DFT (PBEsol) run on AgIn8(101) surface (space group I4/mmm), 8.2-Å-thick slab (remark: doubtful: the cells may differ in a second way, such as a distortion that only some of them made, so their differences needn't come from the stated change) finished: work function = 3.82 eV
HLE17 run on Hf2Sn(101) surface (space group I4/mcm), 12.9-Å-thick slab finished: work function = 4.13 eV
HSE06 hybrid DFT run on InBiSe2(10-10) surface (space group R-3m), 8.5-Å-thick slab (remark: doubtful) finished: work function = 3.87 eV
r2SCAN meta-GGA run on HfZr2(10-10) surface (space group P6/mmm), 4.3-Å-thick slab finished: work function = 3.40 eV
HSE06 hybrid DFT run on BaMg2Ag4Zn(11-20) surface (space group R-3m), 9.2-Å-thick slab finished: work function = 3.34 eV
PBEsol+D3(BJ) run on Sn2Se3 (space group R-3m), two-dimensional (2D) nanosheet, layer number N = 1 finished: work function = 4.92 eV
HSE12+SOC run on InBi(101) surface (space group P4/nmm), 6.9-Å-thick slab finished: work function = 4.13 eV
HISS run on HgSnBi2, (11-20) thin film, ≈9-Å-thick layer, film plane {110} in the underlying cubic frame, outermost Hg exchanged for Cd finished: work function = 4.44 eV
vdW-DF2 run on hcp Ni(10-11) surface (space group P63/mmc), 5.6-Å-thick slab finished: work function = 4.66 eV; vs measured: Ni (fcc, Fm-3m): work function 5 eV (photoelectric)
rev-vdW-DF2 run on Hf2ZrTiN4 (space group R-3m), (11-20) surface, 4.7 Å film finished: work function = 3.63 eV
N12 run on La3AuGa3Ge2 (space group P-62m), (10-10) surface, 18.9 Å film finished: work function = 2.20 eV
HSEsol run on HfTiMoCo(110) surface (space group F-43m), 6.6-Å-thick slab finished: work function = 4.48 eV
vdW-DF3-opt2 run on VMo(110) surface (space group Pm-3m), 10.7-Å-thick slab finished: work function = 4.83 eV
r2SCAN meta-GGA run on LuAu3(100) surface (space group Pmmn), 9.8-Å-thick slab finished: work function = 4.27 eV
r2SCAN+SOC run on Mg6La2Ge3 (space group P-62m), (10-10) surface, 21.3 Å film finished: work function = 3.74 eV
DFT-LDA run on BaMg2(10-10) surface (space group P63/mmc), 17.0-Å-thick slab finished: work function = 1.31 eV